Computed values

[r²SCAN+SOC] Ta3W4Mo in P4/mmm, (110) surface, 11.3 Å film: work function Φ = 4.79 eV
[GGA-PBEsol] trigonal RaCd2P2 in P-3m1, no. 164, (11-20) face, 11.0 Å slab: VBM depth below vacuum = 3.80 eV
[OFR2] Al4Te3S3 in Cm (remark: doubtful): harmonic average of the effective mass of holes over crystal directions = 1.455 m₀
[GGA-PBEsol] Ga4Al5InP4Sb6 in Cm: volume per atom = 25.7 Å³ per atom
[HSE] orthorhombic TiBi2 in Fddd, no. 70, (010) face, 10.1 Å slab: calculated energy gap = 0.00 eV
[PET-OMAD-S (machine-learned potential)] tetragonal WGe2 in I4/mmm, no. 139: volume per atom = 14.9 Å³ per atom
[r²SCAN+SOC] Co3GaC in Pm-3m, Ge substituting for Ga, 1 in 7: electronic DOS in a window of about ±0.4 eV centered on the Fermi energy = 0.740 states/eV per atom
[HSE] chalcopyrite AgAlSe2, Ti dopant on an Al site (TiAl), substituted fraction x = 1/10 (remark: doubtful: it includes the strain energy of another functional's geometry): substitution energy = -0.19 eV